First-principles data

Formula  Symmetry  Case  Theory  Remark  Result  experiment
Ca₂Ru₂N₃F₃  Fmm2  -  AM05  -  calculated band gap 0.00 eV  -
MoW₃S₂Se₆  -  2D sheet, under an in-plane biaxial strain of -3%  HSE06@PBE  doubtful  E_vac − E_VBM 5.17 eV  -
Li₂Sc₂SiGe₃O₁₂  P1  -  DFT (PBE)  -  enthalpy of formation -2.41 eV atom⁻¹  -
Cd₃Sn₂MgO₆  P4mm  -  rVV10  -  unit-cell edge length a 4.137 Å; length of lattice vector c 11.81 Å; theoretical density 5.710 g/cc; avg. NN distance rNN 2.221 Å; minimum first-shell distance around Cd 2.200 Å; d_max from Cd to its first coordination shell 2.241 Å  -
In₅BSbPAs₄  Pm  -  DFT (PBE)  -  calculated band gap 0.00 eV  -
Nb3TiN4  P-6m2  -  DFT (PBE)  -  density of electronic states g(E) within roughly 0.2 eV on either side of the Fermi level 0.352 states/eV per atom  -
Al₂AsSb  Cm  (100) biaxial strain, ε = +1.6%  DFT (PBEsol)  -  d_max from Sb to its first coordination shell 2.683 Å; relative change in the (100) interplanar spacing -0.861 %  -
NbCoPb  F4̄3m  (110) biaxial strain, ε = +1.5%  DFT (PBEsol)  without LO-TO splitting  highest optical phonon frequency at Γ 240 1/cm  -
Pt₃Pd₃GeSi₂  P6̄2m  (0001) biaxial strain, ε = +2.4%  LAK  -  density of electronic states g(E) within roughly 0.2 eV on either side of the Fermi level 0.176 states/eV per atom  -
CaC2-type lutetium dicarbide  -  -  r2SCAN meta-GGA  -  min. optical phonon freq. at Γ (imag. as negative) 320.5 1/cm  -
Au₃Cu₅Sb₈  P3̄m1  -  SevenNet-0 (machine-learned potential)  -  GH 11.90 GPa; E_VRH 34.07 GPa; C11 100.8 GPa; C12 79.74 GPa; C13 69.94 GPa; C33 100.8 GPa  -
hafnium indium carbide MAX phase  -  -  revPBE  -  density of electronic states g(E) within roughly 0.2 eV on either side of the Fermi level 0.251 states/eV per atom  -
TaNbSb₂O₁₀  Pm  -  PBEsol+U  -  average electron effective mass 0.52 m_0  -
Al₄S₃Se₃  P2/m  +1.5% strain along [100], no Poisson relaxation  HSE06@PBE  -  calculated direct band gap 1.405 eV  -
hafnium disulfide  P6₃mc  -  PBE+D3(BJ)  -  GH 24.24 GPa; E_VRH 60.37 GPa; C11 144.0 GPa; C12 28.24 GPa; C13 9.67 GPa  -
Nb₅Ge₃  I4/mcm  (110) biaxial strain, ε = -1.5%  DFT (PBE)  -  relative change in the (110) interplanar spacing 1.119 %  -
Pt2NI  P-4m2  -  r2SCAN meta-GGA  doubtful  length of lattice vector c 6.455 Å; average distance from the I site to its 4 nearest neighbors 2.648 Å  -
Co₄B₃  C2/c  (100) biaxial strain, ε = +3%  DFT (PBE)  -  unit-cell edge length a 6.160 Å; b 5.052 Å; length of lattice vector c 7.885 Å; theoretical density 7.385 g/cc; avg. NN distance rNN 1.983 Å; minimum first-shell distance around B 1.879 Å  -
AlFeP₂S₆  -  2D sheet, -1.2% uniaxial strain along the shortest lattice vector  DFT (PBEsol)  -  conduction band minimum below the vacuum level 4.32 eV  -
germanium selenide  P6₃mc  -  DFT (PBE)  -  calculated band gap 0.85 eV  GeSe (orthorhombic distorted rocksalt, Pnma): band gap 1.1 eV
TiVTe₄  -  2D sheet  HSE06 hybrid DFT  -  total magnetic moment per atom 0.29 μ_B/atom  -
alpha-tantalum hemicarbide  P3̄m1  (0001) biaxial strain, ε = -0.5%  DFT-LDA  -  min. optical phonon freq. at Γ (imag. as negative) 133.2 1/cm  -
Ta2O5  Pmmn  -  DFT (PBE)  -  directionally averaged hole effective mass (harmonic mean) 2.286 m_0  -
FeGa2Te4  P-42m  -  DFT (PBE)  -  atomic volume 31.1 Å³ per atom  -
CsAsO2  P63/mmc  -  MACE-MPA-0 (machine-learned potential)  -  C44 30.36 GPa; Poisson's ratio from the Hill-averaged bulk and shear moduli 0.275; longitudinal wave velocity of the polycrystalline aggregate 4.529 km/s; polycrystalline transverse sound velocity 2.522 km/s; Debye temperature derived from elastic moduli 323.3 K  -
CoNiSi₄  R3̄m  uniaxially strained by +1.5% along [0001]  DFT (PBEsol)  -  mean ε_trans -0.337 %  -
Sc₄YInN₆  Pm  -  DFT (PBEsol)  -  B0 196 GPa  -
Ti₂Sn₃O₁₀  Cmmm  +1.5% shear, axes [001] and [010]  DFT (PBE)  -  directionally averaged hole effective mass (harmonic mean) 1.764 m_0; E(ε) − E(0) 0.717 meV/atom; shear stress 1.316 GPa  -
Sn₅S₃Te₂  I4/mmm  -  DFT (PBE)  -  atomic volume 28.8 Å³ per atom  -
Hf2N2S  P63/mmc  -  PBE+SOC  -  average electron effective mass 0.45 m_0  -
SnZrO₃  Pm3̄m  at a pressure of 5 GPa  HSE06 hybrid DFT  -  calculated direct band gap 2.626 eV  -
YMn₂Sb₂  P3̄m1  -  DFT (PBE)  -  total magnetic moment per atom 0.00 μ_B/atom  -